SiO2(101) (α-cristobalite, 4.9 single silanols/nm²), band of the Si-O stretch of OH bonded to Si (mixed with the bend of OH bonded to Si; the lower in wavenumber of 2 such; one mode per cell) at the reacting site after the step O-HfCl3* + H2O → O-HfCl2(OH)* + HCl (earlier: HfCl4 binds at O-H and loses Cl as HCl), in-plane cell area of 1.6 nm² by rev-vdW-DF2 (remark: the product may have lower forms) → mean length of the stretching bonds 1.628 Å